Within r2SCAN+rVV10, the reaction Hf(NMe2)4 → C8H23HfN4* + H* (by C-H scission, with the H going to the surface's N; Hf(NMe2)4 = tetrakis(dimethylamido)hafnium) on clean TiN(100) (cell footprint 1.16 nm²) (remark: crowded by its periodic images) is found to have a Bader partial charge on the reacting Ti atom in the transition-state structure of 1.82 e, a Bader partial charge on the reacting N atom in the transition-state structure of -1.72 e, a Bader partial charge on the reacting C atom in the transition-state structure of -0.09 e and a Bader partial charge on the reacting H atom in the transition-state structure of 0.36 e.